Calculated properties

## fluorite-type Al₂Pt, at 1.5 GPa
AM05 results
density of states N(E) averaged over approximately EF ± 0.2 eV: 0.388 states/eV per atom
avg. Fermi velocity vF: 10.02 10⁵ m/s